Computed values

Compound & Space group & Method & Energy of mixing ΔE$_{mix}$ (reference states: LaY$_{3}$Hf$_{4}$O$_{14}$ and LaY$_{3}$Zr$_{4}$O$_{14}$, both in space group R$\bar{3}$m) [meV/atom] \\
\hline
LaY$_{3}$Hf$_{3}$ZrO$_{14}$ & R$\bar{3}$m, rhombohedral & GGA-PBEsol & 0.683 \\